{"compound": "trimethylindium adsorbed on clean RuAl(110)", "system": "adsorbed without dissociation, 1.00/nm²", "method": "rev-vdW-DF2", "remark": "at best metastable, as a reacted form is lower in r2SCAN+rVV10", "shortest bond from adsorbate In to surface Al [Å]": 2.70}